First-principles data

| crystal | symmetry | system | functional | net atomic charge of Mo from Bader analysis, defect charge state -3 [e] |
|---|---|---|---|---|
| ScAl7N8 | Cm | interstitial Mo, an ordered alloy | r2SCAN meta-GGA | -0.74 |